Computed values

| formula | symmetry | functional | result |
|---|---|---|---|
| orthorhombic NaAgHgCl₄ | Imma | r²SCAN + SOC | hole-band spin splitting 0.00 meV; linear spin-splitting coefficient for holes 0.00 eV Å; conduction-band spin splitting 0.00 meV; k-linear conduction-band spin-splitting coefficient 0.00 eV Å |
| triclinic Ag₂InAsSe₄ | P1 | r²SCAN + SOC | hole-band spin splitting 5 meV; linear spin-splitting coefficient for holes 0.14 eV Å; conduction-band spin splitting 34 meV |
| orthorhombic K₂C₂O₄ | Pbam | r²SCAN + SOC | hole-band spin splitting 0.00 meV; linear spin-splitting coefficient for holes 0.00 eV Å; conduction-band spin splitting 0.00 meV; k-linear conduction-band spin-splitting coefficient 0.00 eV Å |
| orthorhombic Ra(HF₂)₂ | Fddd | r²SCAN + SOC | hole-band spin splitting 0.00 meV; linear spin-splitting coefficient for holes 0.00 eV Å; conduction-band spin splitting 0.00 meV; k-linear conduction-band spin-splitting coefficient 0.00 eV Å |
| orthorhombic Be₃WN₄ | Pmn2₁ | r²SCAN + SOC | hole-band spin splitting 8 meV; conduction-band spin splitting 40 meV |
| monoclinic C₃H₃O₃F₄ | C2/c | r²SCAN + SOC | hole-band spin splitting 0.00 meV; linear spin-splitting coefficient for holes 0.00 eV Å; conduction-band spin splitting 0.00 meV; k-linear conduction-band spin-splitting coefficient 0.00 eV Å |
| monoclinic C₄H₂₀I₈N₂O₄Sb₂ | P2₁/c | r²SCAN + SOC | hole-band spin splitting 0.00 meV; linear spin-splitting coefficient for holes 0.00 eV Å; conduction-band spin splitting 0.00 meV; k-linear conduction-band spin-splitting coefficient 0.00 eV Å |
| orthorhombic SrLaAuTe₃ | Pnma | r²SCAN + SOC | hole-band spin splitting 0.00 meV; linear spin-splitting coefficient for holes 0.00 eV Å; conduction-band spin splitting 0.00 meV; k-linear conduction-band spin-splitting coefficient 0.00 eV Å |
| rhombohedral Mg₂SeBr₂ | R-3m | r²SCAN + SOC | hole-band spin splitting 0.00 meV; linear spin-splitting coefficient for holes 0.00 eV Å; conduction-band spin splitting 0.00 meV; k-linear conduction-band spin-splitting coefficient 0.00 eV Å |
| UMoO6 | P21/c | r²SCAN + SOC | hole-band spin splitting 0.00 meV; linear spin-splitting coefficient for holes 0.00 eV Å; conduction-band spin splitting 0.00 meV; k-linear conduction-band spin-splitting coefficient 0.00 eV Å |
| monoclinic LaNiN₃ | C2/m | r²SCAN + SOC | hole-band spin splitting 0.00 meV; linear spin-splitting coefficient for holes 0.00 eV Å; conduction-band spin splitting 0.00 meV; k-linear conduction-band spin-splitting coefficient 0.00 eV Å |
| trigonal Ac₄O₂Se₃F₂ | P-3m1 | r²SCAN + SOC | hole-band spin splitting 0.00 meV; linear spin-splitting coefficient for holes 0.00 eV Å; conduction-band spin splitting 0.00 meV; k-linear conduction-band spin-splitting coefficient 0.00 eV Å |
| orthorhombic Rb₂Al₂Si₃O₁₀ | Fdd2 | r²SCAN + SOC | hole-band spin splitting 0.00 meV; conduction-band spin splitting 0.00 meV |
| monoclinic CsLiSnS₂ | C2/m | r²SCAN + SOC | hole-band spin splitting 0.00 meV; linear spin-splitting coefficient for holes 0.00 eV Å; conduction-band spin splitting 0.00 meV; k-linear conduction-band spin-splitting coefficient 0.00 eV Å |
| monoclinic K₃Y₂InS₆ | C2/m | r²SCAN + SOC | hole-band spin splitting 0.00 meV; linear spin-splitting coefficient for holes 0.00 eV Å; conduction-band spin splitting 0.00 meV; k-linear conduction-band spin-splitting coefficient 0.00 eV Å |
| K2TaF7 | Pnma | r²SCAN + SOC | hole-band spin splitting 0.00 meV; linear spin-splitting coefficient for holes 0.00 eV Å; conduction-band spin splitting 0.00 meV; k-linear conduction-band spin-splitting coefficient 0.00 eV Å |
| monoclinic Sr₂PdSn₂O₈ | C2/m | r²SCAN + SOC | hole-band spin splitting 0.00 meV; linear spin-splitting coefficient for holes 0.00 eV Å; conduction-band spin splitting 0.00 meV; k-linear conduction-band spin-splitting coefficient 0.00 eV Å |
| Sn2O(CO3) | P212121 | r²SCAN + SOC | hole-band spin splitting 2 meV; conduction-band spin splitting 33 meV |
| monoclinic SrYCuSe₃ | P2₁/m | r²SCAN + SOC | hole-band spin splitting 0.00 meV; linear spin-splitting coefficient for holes 0.00 eV Å; conduction-band spin splitting 0.00 meV; k-linear conduction-band spin-splitting coefficient 0.00 eV Å |
| rhombohedral GaPO₄ | R-3 | r²SCAN + SOC | hole-band spin splitting 0.00 meV; linear spin-splitting coefficient for holes 0.00 eV Å; conduction-band spin splitting 0.00 meV; k-linear conduction-band spin-splitting coefficient 0.00 eV Å |
| rhombohedral ordered Rb₀.₅Li₀.₅PbBr₃ | R3 | r²SCAN + SOC | hole-band spin splitting 12 meV; linear spin-splitting coefficient for holes 0.29 eV Å; conduction-band spin splitting 340 meV; k-linear conduction-band spin-splitting coefficient 1.6 eV Å |
| BaGa2GeO6 | C2/c | r²SCAN + SOC | hole-band spin splitting 0.00 meV; linear spin-splitting coefficient for holes 0.00 eV Å; conduction-band spin splitting 0.00 meV; k-linear conduction-band spin-splitting coefficient 0.00 eV Å |
| Cs3Ta2AsS11 | P21/c | r²SCAN + SOC | hole-band spin splitting 0.00 meV; linear spin-splitting coefficient for holes 0.00 eV Å; conduction-band spin splitting 0.00 meV; k-linear conduction-band spin-splitting coefficient 0.00 eV Å |
| monoclinic C₅H₈N₄O | P2₁/c | r²SCAN + SOC | hole-band spin splitting 0.00 meV; linear spin-splitting coefficient for holes 0.00 eV Å; conduction-band spin splitting 0.00 meV; k-linear conduction-band spin-splitting coefficient 0.00 eV Å |
| orthorhombic CsBi₂Cl₇ | Cmmm | r²SCAN + SOC | hole-band spin splitting 0.00 meV; linear spin-splitting coefficient for holes 0.00 eV Å; conduction-band spin splitting 0.00 meV; k-linear conduction-band spin-splitting coefficient 0.00 eV Å |
| Pb7V4O8F18 | P21/c | r²SCAN + SOC | hole-band spin splitting 0.00 meV; linear spin-splitting coefficient for holes 0.00 eV Å; conduction-band spin splitting 0.00 meV; k-linear conduction-band spin-splitting coefficient 0.00 eV Å |
| monoclinic BiSbO₄ | P2₁/c | r²SCAN + SOC | hole-band spin splitting 0.00 meV; linear spin-splitting coefficient for holes 0.00 eV Å; conduction-band spin splitting 0.00 meV; k-linear conduction-band spin-splitting coefficient 0.00 eV Å |
| BiCu3S3 | P212121 | r²SCAN + SOC | hole-band spin splitting 8 meV; linear spin-splitting coefficient for holes 0.06 eV Å; conduction-band spin splitting 120 meV; k-linear conduction-band spin-splitting coefficient 1.7 eV Å |
| rhombohedral CaPb₂Br₆ | R-3m | r²SCAN + SOC | hole-band spin splitting 0.00 meV; linear spin-splitting coefficient for holes 0.00 eV Å; conduction-band spin splitting 0.00 meV; k-linear conduction-band spin-splitting coefficient 0.00 eV Å |
| orthorhombic Na₂TlCl₃ | Pmc2₁ | r²SCAN + SOC | hole-band spin splitting 0.00 meV; conduction-band spin splitting 15 meV; k-linear conduction-band spin-splitting coefficient 0.38 eV Å |
| triclinic CsHg₂InBr₄ | P1 | r²SCAN + SOC | hole-band spin splitting 0.00 meV; linear spin-splitting coefficient for holes 0.06 eV Å; conduction-band spin splitting 29 meV |
| hexagonal K₃LaSi₂O₇ | P6₃/mmc | r²SCAN + SOC | hole-band spin splitting 0.00 meV; linear spin-splitting coefficient for holes 0.00 eV Å; conduction-band spin splitting 0.00 meV; k-linear conduction-band spin-splitting coefficient 0.00 eV Å |